Computed values

Task: estimate the r2SCAN+rVV10 result for the (001) surface plane of Zn4CsP3 (space group P4/mmm).
Answer: ionization potential 1.44 eV